DFT results

When Sr substituting for V in scheelite-type LuVO4 in I41/a (1 in 8) is calculated with GGA-PBEsol, the cell spin magnetic moment is 3 μB and the largest on-site spin moment is 0.424 μB.
We ran WC on the orthorhombic Al4 Ga1 P1 Sb4 (100) surface in No. 44 (6.4 Å thin film) (remark: doubtful: it includes the strain energy of another functional's geometry) and found that its surface energy per unit area is 0.69 J/m2.